First-principles data

formula & space group & system & method & remark & result \\
\hline
Al2NP & R3m & +0.75% biaxial strain in the (0001) plane & DFT (PBE) & - & unit-cell edge length a 3.509 Å; c-axis length 17.43 Å; density 2.652 g cm⁻³; ⟨d$_{NN}$⟩ 2.046 Å; shortest N nearest-neighbour distance 1.913 Å; longest N bond length in the first coordination shell 2.092 Å \\
KBa$_4$P$_3$O & #140 & - & r²SCAN+D3(BJ)-ATM & - & incompressibility 35 GPa \\
Hf$_2$CN & #123 & - & r²SCAN+SOC & - & DOS within ~0.2 eV of E$_F$ 0.207 states/eV per atom; average Fermi velocity 9.476 10⁵ m/s \\
WO$_3$ & #63 & -3% axial strain in the [100] direction & DFT (PBE) & without LO-TO splitting & top zone-centre optical mode 965 cm^-1 \\
CuZnAs & #216 & under biaxial strain of -2% in the (001) plane & DFT (PBEsol) & - & volume 16.2 A^3/atom \\
MnPS$_3$ & - & 2D sheet & LDA (VWN) & - & magnetic moment per atom 0.39 Bohr magnetons per atom \\
NbRuRhCo & #47 & under biaxial strain of +1.5% in the (001) plane & PW91 & - & DOS within ~0.2 eV of E$_F$ 0.917 states/eV per atom; average Fermi velocity 3.945 10⁵ m/s \\
BaAl$_2$SnO$_6$ & #123 & - & DFT (PBE) & - & volume 11.1 A^3/atom \\
GeCr$_3$MnO$_7$ & #173 & - & PBE+U & - & magnetic moment per atom 0.00 Bohr magnetons per atom \\
AgSbCl$_4$ & #12 & under biaxial strain of +1% in the (100) plane & vdW-DF-cx & - & strain-induced change in total energy 0.588 meV atom⁻¹; mean biaxial stress (tension positive) 0.340 GPa \\
Li$_2$GaAlO$_4$ & #12 & under biaxial strain of -3% in the (010) plane & DFT (PBEsol) & - & longest Li bond length in the first coordination shell 2.099 Å; relative change in the (010) interplanar spacing 1.236 % \\
MnIr$_2$NiAl$_4$ & #65 & same cell size and shape as MnCo$_2$NiAl$_4$ & DFT (PBEsol) & - & DOS within ~0.4 eV of E$_F$ 0.407 states/eV per atom; spin polarization ratio near the Fermi energy -27.97 %; maximum site-projected spin moment 0.987 μ_B \\